## BaSrBiNbO6 (P222, #16)
r²SCAN results
average partial charge on barium by Bader partitioning: 1.60 e
average partial charge on strontium by Bader partitioning: 1.65 e
average partial charge on bismuth by Bader partitioning: 1.92 e
average partial charge on niobium by Bader partitioning: 2.84 e
average partial charge on oxygen by Bader partitioning: -1.33 e

## KVF6 (R-3)
r²SCAN results
splitting of the top two valence bands: 0.11 eV

## La3MgAl8 (R3m, #160)
r²SCAN results
lightness (L*): 86
CIELAB a*: 0.00
yellowness (b*): 2
CIELAB chroma C*: 2

## NaIrIn5 (P4/mmm, #123)
r²SCAN results
absorptive part of the interband relative permittivity at 0.5 eV: 48
absorptive part of the interband relative permittivity at 0.75 eV: 32
absorptive part of the interband relative permittivity at 1 eV: 42
absorptive part of the interband relative permittivity at 1.25 eV: 37
absorptive part of the interband relative permittivity at 1.5 eV: 33
absorptive part of the interband relative permittivity at 2 eV: 24

## CaIrGaAl (C2/m, #12)
r²SCAN results
ΔHf: -0.72 eV atom⁻¹

## Y3ScGe2C (Immm, #71)
r²SCAN results
ρλ along the worst axis: 174 ×10⁻¹⁶ Ω m²

## HfPdCu (I4mm, #107)
r²SCAN results
Pd–Cu nearest-neighbor distance: 2.76 Å
Hf–Cu nearest-neighbor distance: 2.77 Å

## Cs3Tl2NpSe6 (C2/m, #12)
r2SCAN+rVV10 results
electric field gradient Vzz at Tl: -3.42 ×10²¹ V/m²
Tl quadrupolar asymmetry parameter ηQ: 0.34

## Nb5GaGe2 (I4/mcm, #140)
r²SCAN results
D(EF): 0.27 per eV per atom

## HfTi2Zn9 (R-3m, #166)
r²SCAN results
Hf 5d electron count per atom (filled states): 3.8
Hf 5d-band center vs. EF (occupied states): -2.12 eV
Ti 3d electron count per atom (filled states): 3.2
Ti 3d-band center vs. EF (occupied states): -1.31 eV
Zn 3d electron count per atom (filled states): 10
Zn 3d-band center vs. EF (occupied states): -7.76 eV

## CsSb2F11 (P21/c, #14)
r²SCAN results
modulus of rigidity: 5.9 GPa
Young's modulus: 14.9 GPa
Poisson ratio: 0.26
density ρ: 4.06 g/cm³
hydrostatic bulk modulus: 10.0 GPa
A^U: 1.1

## Ba3MnGe2O8 (P-3m1, #164)
r2SCAN+U results
Weiss temperature: -19 K

## TlSbO2 (C2/c)
r2SCAN+rVV10 results
Tl 6s electron count per atom (filled states): 1.7
thallium 6s band centre (filled states only, valence band top at zero): -3.97 eV
Tl 6p electron count per atom (filled states): 0.8
thallium 6p band centre (filled states only, valence band top at zero): -3.47 eV
Sb 5s electron count per atom (filled states): 1.4
antimony 5s band centre (filled states only, valence band top at zero): -7.24 eV

## Co2Ni3Rh2 (C2/m, #12)
r²SCAN results
average partial charge on cobalt by Bader partitioning: 0.31 e
average partial charge on nickel by Bader partitioning: 0.01 e
average partial charge on rhodium by Bader partitioning: -0.33 e

## FeWO4 (Pbcn, #60)
r2SCAN+U results
electron DOS mass mde: 10 m0
conduction band effective density of states Nc at 300 K: 8.4e+20 cm⁻³
energy distance to the next-lowest conduction band with the same spin orientation: 0.00 eV
hole effective mass: 45 m0
effective hole mass for density of states calculations: 24 m0
effective density of states for holes at T = 300 K: 2.9e+21 cm⁻³

## BaAuP (P213)
r2SCAN + spin-orbit coupling results
valence-band spin splitting: 130 meV
spin-splitting energy ΔE (CB): 85 meV
conduction-band spin-splitting coefficient α: 1.1 eV Å